Simulation summary

r²SCAN run on CeIr3 [R-3m] finished: states at the Fermi level = 0.76 per eV per atom
r2SCAN+rVV10 run on Ba4ZnGa [P4/mmm, tetragonal] finished: states at the Fermi level = 0.63 per eV per atom
r²SCAN run on YZnAl [Pnma, orthorhombic] finished: states at the Fermi level = 0.44 per eV per atom
r²SCAN run on BaSrAg2 [Amm2, orthorhombic] finished: states at the Fermi level = 0.68 per eV per atom
r²SCAN run on Co4Ir5 [I4/mmm] finished: states at the Fermi level = 1.05 per eV per atom
r²SCAN run on Ti3MoGa2C2 [P3m1] finished: states at the Fermi level = 0.24 per eV per atom
r²SCAN run on Ti8C3N3S2 [P-3m1, trigonal] finished: states at the Fermi level = 0.29 per eV per atom
r²SCAN run on SrCaZnGa [Amm2, orthorhombic] finished: states at the Fermi level = 0.76 per eV per atom
r²SCAN run on CrAlB4 [Immm] finished: states at the Fermi level = 0.14 per eV per atom
r²SCAN run on Au4Ga2Bi3 [C2/m] finished: states at the Fermi level = 0.41 per eV per atom
r2SCAN+rVV10 run on BaGaBi3 [Pmn21] finished: states at the Fermi level = 0.51 per eV per atom
r²SCAN run on Na2Ni2TiS4 [C2/m, monoclinic] finished: states at the Fermi level = 0.38 per eV per atom